mBEEF predicts that tetragonal LuZnGa$_{2}$ (P4/mmm) has an enthalpy of formation of -0.49 eV per atom.